Computed values

Within DFT (r2SCAN), RhPdSi in P-62m is found to have a ρ of 9.49 g/cm^3, an E_hull (compound itself excluded from the hull) of 54 meV/atom, a cohesive energy (E_coh) of 5.44 eV/atom and a density of states at the Fermi level of 0.54 per eV per atom.
KTcO3 in Pm-3m was studied in DFT (PBEsol), where its formation energy per atom equals -1.72 eV/atom.
HfRhSi in Pnma was studied in DFT (PBEsol), where its volume per atom equals 15.4 Å^3/atom.
LuThNH3 in P3m1 was studied in DFT (r2SCAN), where its ρ equals 10.61 g/cm^3, its E_hull (compound itself excluded from the hull) equals 141 meV/atom, its cohesive energy (E_coh) equals 4.65 eV/atom and its density of states at the Fermi level equals 0.29 per eV per atom.
Within r2SCAN, for the best-conducting or the mean polarisation, YPdIn2 in Cmcm is found to have a first plasmon energy Ep (best-conducting or mean polarisation) of 12.33 eV.
Cs3InGe3Cl12 in R3m was studied in DFT (r2SCAN), where its high-frequency dielectric constant equals 3.63.
Within DFT (r2SCAN), K2Th2P3F in R-3m is found to have a static εr of 18.9.
Within DFT (r2SCAN), Y3InO6 in Ia-3 is found to have an electron effective mass for density of states calculations of 0.38 m_e, a smallest principal value of the conduction-band effective mass tensor of 0.39 m_e, an electron effective mass in the heaviest direction of 0.39 m_e, an energy separation to the next conduction band at the CBM of 2.32 eV, a hole DOS mass of 19.16 m_e and a hole effective mass in the lightest direction of 9.00 m_e.
Within hybrid DFT (HSE06), Na3AgS2 in Ibam is found to have a computed bandgap of 3.23 eV.
Within r2SCAN+rVV10, LiYI3 in P6322 is found to have a net magnetic moment μ of 0.00 Bohr magnetons per atom.
Ga2SnI2 in I-4m2 was studied in hybrid DFT (HSE06), where its computed bandgap equals 0.73 eV.
CaBr2O4 in C2/m was studied in DFT (r2SCAN), where its static εr equals 9.0.
Within hybrid DFT (HSE06), SrClF in Pnma is found to have a computed bandgap of 7.62 eV.
Within DFT (r2SCAN), SnBr2 in Pnma is found to have a computed Kane energy EP of the lowest direct interband transition of 1.00 eV.
KTa3Te6 in R-3 was studied in optB86b-vdW, where its formation energy per atom equals -0.39 eV/atom.
Within r2SCAN+U, Na2VO(P2O7) in P4bm is found to have a formation energy per atom of -2.48 eV/atom.